Computed values

Q: What does SevenNet-l3i5+D3(BJ) (machine-learned potential) give for ScGa₃Al₂N₆ (space group Cm)?
A: The G_VRH is 79.62 GPa, the E_VRH is 207.6 GPa and the isotropic Poisson ratio (VRH) is 0.303.

Task: estimate the MACE-MPA-0+D3(BJ) (machine-learned potential) result for ScInO₃ (space group R3̄).
Answer: G_VRH 71.61 GPa, E_VRH 188.1 GPa, single-crystal elastic constant C11 281.1 GPa, single-crystal elastic constant C12 141.8 GPa, single-crystal elastic constant C13 111.2 GPa and single-crystal elastic constant C33 234.5 GPa

Q: What does MACE-MPA-0 (machine-learned potential) give for ordered SnZr₀.₅Ti₀.₅O₃ (space group R3m)?
A: The G_VRH is 20.04 GPa, the E_VRH is 56.27 GPa, the single-crystal elastic constant C11 is 179.0 GPa, the single-crystal elastic constant C12 is 99.66 GPa, the single-crystal elastic constant C13 is 50.46 GPa and the single-crystal elastic constant C33 is 138.7 GPa.

Q: What does MACE-MPA-0 (machine-learned potential) give for MnCoAlSi (space group F4̄3m)?
A: The G_VRH is 95.77 GPa, the E_VRH is 244.9 GPa, the single-crystal elastic constant C11 is 279.8 GPa, the single-crystal elastic constant C12 is 136.8 GPa, the single-crystal elastic constant C44 is 116.5 GPa and the isotropic Poisson ratio (VRH) is 0.279.

Q: What does rigid-ion Morse (force field) give for MgZnSnSiO6 (space group R3)?
A: The G_VRH is 67.97 GPa, the E_VRH is 177.8 GPa, the single-crystal elastic constant C11 is 323.8 GPa, the single-crystal elastic constant C12 is 137.2 GPa, the single-crystal elastic constant C13 is 64.97 GPa and the single-crystal elastic constant C33 is 240.7 GPa.

Task: estimate the PET-MAD-S 1.6+D3(BJ) (machine-learned potential) result for ordered Sb₂Se₁.₅TeS₀.₅ (space group Cm).
Answer: G_VRH 17.59 GPa, E_VRH 44.21 GPa, maximum zone-centre vibrational frequency of the computational cell 235.9 cm⁻¹, mixing energy relative to Sb₄Se₃Te₃ and Sb₄Se₃S₃ in the P1̄ structure 10.95 meV atom⁻¹ and isotropic Poisson ratio (VRH) 0.257

Task: estimate the SevenNet-0 (machine-learned potential) result for Sc₂BiAlO₆ (space group R3).
Answer: G_VRH 60.88 GPa, E_VRH 161.2 GPa, single-crystal elastic constant C11 254.5 GPa, single-crystal elastic constant C12 127.3 GPa, single-crystal elastic constant C13 104.1 GPa and single-crystal elastic constant C33 204.8 GPa

Task: estimate the LDA result for Cd3HgTe4 (space group P-43m).
Answer: G_VRH 15.68 GPa, E_VRH 42.35 GPa, mixing energy relative to CdTe and HgTe in the F4̄3m structure 2.750 meV atom⁻¹, isotropic Poisson ratio (VRH) 0.351, longitudinal sound speed in the polycrystalline material 3.201 km/s and shear sound speed (polycrystalline) 1.535 km/s

Q: What does PET-MAD-S 1.6 (machine-learned potential) give for ordered In₀.₈Al₀.₂P₀.₆Sb₀.₁As₀.₃ (space group Pm)?
A: The G_VRH is 29.00 GPa, the E_VRH is 75.21 GPa, the maximum zone-centre vibrational frequency of the computational cell is 388.8 cm⁻¹, the mixing energy relative to In₄AlP₃As₂ and In₄AlP₃Sb₂ in the R3m structure is -0.342 meV atom⁻¹, the isotropic Poisson ratio (VRH) is 0.297 and the empirically estimated Vickers hardness is 4.379 GPa.

Q: What does MACE-MPA-0+D3(BJ) (machine-learned potential) give for BiSb₃Se₂Te₄ (space group R3m)?
A: The G_VRH is 16.94 GPa, the E_VRH is 43.17 GPa, the single-crystal elastic constant C11 is 66.25 GPa, the single-crystal elastic constant C12 is 22.15 GPa, the single-crystal elastic constant C13 is 23.14 GPa and the single-crystal elastic constant C33 is 33.30 GPa.

Task: estimate the PET-OMat-S (machine-learned potential) result for MnCoFe₃Ni₃ (space group P4̄m2).
Answer: G_VRH 83.68 GPa, E_VRH 195.4 GPa and maximum zone-centre vibrational frequency of the computational cell 269.3 cm⁻¹

Q: What does PET-OMat-S (machine-learned potential) give for ordered Sr₂Zr₀.₅Ti₀.₅MnO₆ (space group I4/mmm) (remark: not the ground state)?
A: The G_VRH is 93.30 GPa, the E_VRH is 229.4 GPa and the maximum zone-centre vibrational frequency of the computational cell is 846.0 cm⁻¹.